Crystal; Symmetry; Case; Functional; Remark; Result
OH-terminated α-cristobalite SiO2(101) with 4.9 OH nm⁻² as single silanols; -; "reaction O-Zr(MeCp)2(OMe)* + NH3 → O-Zr(MeCp)2(NH2)* + MeOH (co-reactant's ligand exchange; following O-H* + Zr(MeCp)2Me(OMe) → O-Zr(MeCp)2(OMe)* + CH4; the grafted Zr is bonded to one O of the surface), simulation cell of area 1.63 nm²"; HSE06-D3(BJ)//r2SCAN+rVV10 with a ωB97M-V cluster correction; r2SCAN+rVV10 missed its lab check on barriers; "ΔE‡ relative to the adsorbed reactants 0.50 eV; E(TS) − E(separated reactants) 0.08 eV; reverse activation barrier from an intermediate 0.31 eV; overall Ea (max. rise from any state to a later state, incl. desorption) 1.21 eV"
wz-AlN:Zn,Sn with 25% Zn and 25% Sn as percentages of all cation sites; -; fully relaxed, one Al24Zn12Sn12N48 SQS, uniform switching through the layered hexagonal (P6_3/mmc) structure; r2SCAN; not checked against measurements; "activation barrier for ferroelectric switching 302.3 meV per formula unit; E_reversed − E_initial (dopants fixed in place) -3.2 meV per formula unit; switched charge density along c divided by two (Ps) 126.4 μC/cm2"
Sn-doped Σ7 (321)[-111] symmetric tilt grain boundary in fcc Rh; -; replacing the least crowded rhodium atom, one solute atom for every 0.81 nm²; r2SCAN; this method missed its lab check; E_seg vs. substitutional solute in bulk Rh (E_seg < 0: segregation favored) -0.28 eV
orthorhombic IrSi (iridium monosilicide); No. 62; vacancy-mediated migration of Co, Si-site species + V_Si pair, cell setting with b < a < c; r2SCAN; -; "Bader atomic charge of cobalt in the transition-state configuration 0.32 e; local magnetic moment on Co in the transition state 1.88 μ_B; defect relaxation volume in the saddle-point configuration -1.6 Å3; d_min(Co-Si) at the TS 2.23 Å; d_min(Co-Ir) at the TS 2.52 Å"